DFT results

Crystal, Symmetry, Case, Functional, Remark, Result
tetragonal Hf2RuNi, P4/mmm, "(110) surface plane, 6.7 Å thin film", WC, doubtful: it includes the strain energy of another functional's geometry, specific surface energy 2.19 J m-2
tetragonal ZrOSe, P4/nmm, "(100) surface plane, 7.3 Å thin film", PBE, -, electron affinity χ 3.90 eV
Bi4O4BrCl3, I4mm, -, PBE+D3(BJ), -, one-third of the trace of the high-frequency dielectric tensor 6.295; directionally averaged long-wavelength refractive index 2.509; extraordinary minus ordinary refractive index -0.303
trigonal ordered PtS0.4Se1.6, P-3m1, -, PBE+D3(BJ), -, ΔEf -0.39 eV per atom